DFT results

the reaction CH2CN* → CH2* + CN* on Si-terminated NiSi2(111) was studied in r2SCAN+rVV10//rev-vdW-DF2 (remark: the same calculation in rev-vdW-DF2 missed its lab check), where its intrinsic activation energy of the surface step, from the adsorbed reactant equals 1.74 eV.